DFT results

formula; case; functional; remark; result
O₃* → O₂* + O* on Ir(111) precovered with 2.9 PF₃/nm²; periodic surface cell of 1.03 square nanometres; RPBE//rev-vdW-DF2; "no saddle, as the path falls straight to the products; the top lies below the separated reactants or products"; "proposed-path peak energy vs. separately adsorbed products 2.00 eV; barrier along the proposed path, relative to the gas-phase reactant -1.60 eV"
Ni(CH₂CHCH₂)* → Ni(CH₂CCH₂)* + H* on the Ni-terminated (100) surface of δ-Ni₂Si (b < a < c setting) with 8.6 SiCl/nm² preadsorbed; periodic surface cell of 1.05 square nanometres; optB88-vdW//rev-vdW-DF2; "the same calculation in rev-vdW-DF2 missed its lab check on clean surfaces' barriers; an adsorbed state may be short-lived; the layer has a lower arrangement that the search missed; counts from the reactant's rearranged layer; the top may be too high, as its layer is in a higher form than the reactant's; a lower path may have been missed; no saddle, and the path may rise further"; proposed-path peak energy vs. separately adsorbed products 1.91 eV
Langmuir–Hinshelwood step HI* + F* → HF* + I* on the (0001) surface of Ru precovered with 11.8 F per nm²; periodic surface cell of 1.02 square nanometres; RPBE//rev-vdW-DF2; "an adsorbed state may be short-lived; the barrier may be far too high, as the top wasn't joined to the reactant; a lower path, on which other bonds change too, may exist; no saddle, as the path falls straight to the products"; proposed-path peak energy vs. separately adsorbed products 2.59 eV
the reaction Si3H8* → SiH3SiH2* + SiH3* on Si-terminated tetragonal WSi2(112) precovered with 9.6 CO per nm²; 1.24 nm² cell; rev-vdW-DF2; "this method missed its lab check on clean surfaces' barriers; the surface itself rearranges; the layer rearranges into a lower form than its reference; an adsorbed state may be short-lived; the layer has a lower arrangement that the search missed; counts from the reactant's rearranged layer; the search may have missed a lower arrangement of the layer; may include a further rebuilding of the surface; the layer is metastable; a lower path may have been missed; no saddle, and the path may rise further"; proposed-path peak energy vs. separately adsorbed products 3.31 eV